When an ultrathin sheet of TaSnTiS6 in #146 (2 layers) is calculated with r2SCAN+D3(BJ), the density of states within about 0.2 eV of the Fermi level is 0.195 states/eV per atom.
We ran PBEsol on NiCoFe in #44 and found that its density of states within about 0.2 eV of the Fermi level is 1.140 states/eV per atom, its mean Fermi velocity is 2.472 10⁵ m/s, its spin polarisation near the Fermi level is -67.42 % and its largest spin moment on one atom is 2.495 μB.
When GeIn2Te4 in #160 is calculated with LDA, the density of states within about 0.2 eV of the Fermi level is 0.240 states/eV per atom.
When the (100) surface of CoNiGeSi in P21 (13.5 Å film) is calculated with PW91, the density of states within about 0.2 eV of the Fermi level is 0.526 states/eV per atom.
We ran PBEsol on Al2NP in #166 and found that its density of states within about 0.2 eV of the Fermi level is 0.207 states/eV per atom, its mean Fermi velocity is 8.322 10⁵ m/s, its shear modulus (Hill average) is 55.39 GPa, its Young's modulus (Hill average) is 148.0 GPa, its elastic constant C11 is 197.1 GPa and its elastic constant C12 is 122.3 GPa.
We ran PW91 on PdPt4(100) in #12 (4.0 Å film) and found that its density of states within about 0.2 eV of the Fermi level is 1.879 states/eV per atom.
When InAgTe2 in #166 is calculated with PBEsol, the density of states within about 0.2 eV of the Fermi level is 0.536 states/eV per atom and the mean Fermi velocity is 6.517 10⁵ m/s.
We ran PBE on BiSb3(11-20) in #160 (4.4 Å film) and found that its density of states within about 0.2 eV of the Fermi level is 0.243 states/eV per atom.
When the (11-20) surface of TaSiC2 in R3m (4.8 Å film) is calculated with optB88-vdW, the density of states within about 0.2 eV of the Fermi level is 0.275 states/eV per atom.
We ran r2SCAN on CuAl2-type In2Ag(101) (13.4 Å film) (remark: doubtful) and found that its density of states within about 0.2 eV of the Fermi level is 0.363 states/eV per atom.
We ran PW91 on the (010) surface of CaAg in Cmcm (17.1 Å film) (remark: doubtful) and found that its density of states within about 0.2 eV of the Fermi level is 0.692 states/eV per atom.
When CoFeB2(100) in #31 (4.5 Å film) is calculated with PBE, the density of states within about 0.2 eV of the Fermi level is 0.656 states/eV per atom, the spin polarisation near the Fermi level is -29.72 % and the largest spin moment on one atom is 1.929 μB.
We ran r2SCAN+rVV10 on the (001) surface of ThSb in Fm-3m (12.6 Å film) and found that its density of states within about 0.2 eV of the Fermi level is 0.733 states/eV per atom.
We ran PBE+D3(BJ) on an ultrathin sheet of VTiS4 in #10 (1 layer) and found that its density of states within about 0.2 eV of the Fermi level is 0.561 states/eV per atom.
When a sheet of HfSeTe in P3m1 (2 layers) is calculated with vdW-DF2, the density of states within about 0.2 eV of the Fermi level is 0.183 states/eV per atom.
We ran PBE on D023 Al3Zr(100) in #139 (8.0 Å film) and found that its density of states within about 0.2 eV of the Fermi level is 0.521 states/eV per atom.